{"formula": "NaCl-type SnSe", "xc": "LDA", "speed of sound (longitudinal, polycrystalline) [km s⁻¹]": 4.087, "polycrystalline transverse sound velocity [km s⁻¹]": 2.260, "Debye temperature Θ_D from the average sound velocity [K]": 254.4, "experiment": "SnSe (Pnma): transverse speed of sound 1250 m/s (ultrasonic pulse echo); SnSe (orthorhombic, Pnma): Debye temperature 210 K (80 K); SnSe (α, Pnma): longitudinal speed of sound 2717 m/s"}